Calculated properties

With r2SCAN, we obtain for the (103) surface of SmCu2Ge2 in I4/mmm an E_ad (intact NH3, r2SCAN) of -0.98 eV.